Compound; System; Functional; Remark; Quadrupole coupling C_Q of ¹⁷O [MHz]; Field-gradient asymmetry η
amorphous InGaZnO4; O atom (bonded to 2 In, 1 Ga and 1 Zn at 2.02 to 2.16 Å), defect-free, melt-quenched sample 6; r2SCAN meta-GGA; "such values missed their lab check; a learned potential made the glass"; -3.05; 0.26